Formula	Space group	Functional	Remark	Result
BaNi(SeO4)2	R-3	r2SCAN+U	the magnetic order is undecided	largest atomic moment 1.73 μB; magnetisation 0.14 T; lead of parallel spins over the best other order 0.0 meV per magnetic atom
CoFeSi2	P2_1	r²SCAN	-	largest atomic moment 0.74 μB; magnetisation 0.28 T; size of the spin polarisation at Fermi level 43 %; lead of parallel spins over the best other order 24 meV per magnetic atom
F6FeMn	C2/c	r2SCAN+U	-	largest atomic moment 4.04 μB; magnetisation 0.00 T; lead of parallel spins over the best other order -46 meV per magnetic atom
Ge4HfMnNiZn2	P-4m2	r²SCAN	-	largest atomic moment 3.29 μB; magnetisation 0.13 T; size of the spin polarisation at Fermi level 13 %; lead of parallel spins over the best other order -49 meV per magnetic atom